Calculations on a (1 0 0)-oriented surface of NZr<sub>2</sub> (P4<sub>2</sub>/mnm, No. 136) (13.4-Å-thick slab) with GGA-PBEsol yield a computed VBM–CBM gap of 0.0 eV.

With GGA-PBEsol, we obtain for a neutral vacancy on the In sublattice (site 2 of 4) in As<sub>3</sub>GaIn<sub>4</sub>P<sub>2</sub> (Cm, No. 8) (cell size N<sub>atoms</sub> = 30) (remark: doubtful: the moment doesn't fit the electron count, so bands are partly filled on this k-mesh) a total spin moment m<sub>s</sub> of the cell of 0.748 μB and a largest single-site spin moment (m<sub>max</sub>) of 0.084 μB.